First-principles data

InAlPSb in R3m, #160, (11-20) surface plane, 8.6 Å film
functional: HSE06@PBE
computed band gap: 1.71 eV

La2YScO6 in Cm, #8, (010) surface plane, 7.5 Å film
functional: LDA
mean distance to the nearest neighbour: 2.101 Å
distance between the film's outermost nuclei: 6.296 Å
shortest distance between two atoms: 1.938 Å

HfZr2CN2 in Imm2, #44
functional: PBE
volume: 12.3 Å³ per atom

InGaSe2 in R3m, #160, nanosheet, 4 layers
functional: PBE0@PBE
computed band gap: 1.69 eV

Au6Ag in C2/m, (001) surface, 19.1 Å film
functional: PBEsol
mean distance to the nearest neighbour: 2.810 Å
distance between the film's outermost nuclei: 17.74 Å
shortest distance between two atoms: 2.719 Å

Mg5Al3 in Amm2, Cd substituting for Al (site 2 of 3), 1 in 24
functional: PBE
lattice constant a: 5.026 Å
lattice constant b: 6.113 Å
lattice constant c: 10.54 Å
mean distance from the doped site to its 12 nearest neighbours: 3.094 Å
change in volume per atom: 0.436 %

Hf3Ge3N8 in Imm2, #44, neutral N vacancy (V_N) (next to 3 Ge and 1 Hf), 28-atom cell, from the pure elements
functional: r²SCAN
formation energy: 1.98 eV

SnGeS2Se2 in Pm, #6, nanosheet, 1 layer
functional: PBE0@PBE
computed band gap: 1.71 eV

In5PAs2Sb2 in R3m, #160, (11-20) surface plane, 8.9 Å film
functional: PET-MAD-S 1.6 (machine-learned potential)
surface energy: 0.49 J/m²

SiS2 (silicon disulfide) in P2_1/c, #14, nanosheet, 1 layer
functional: HSE06@PBE
electron affinity: 2.81 eV

SnSi3 in R-3m, neutral Si vacancy (next to 4 Si), 32-atom cell
functional: r²SCAN
density of states within about 0.4 eV of the Fermi level: 0.150 states/eV per atom

InAlAsSb in R3m, #160
functional: PW91
density of states within about 0.4 eV of the Fermi level: 0.438 states/eV per atom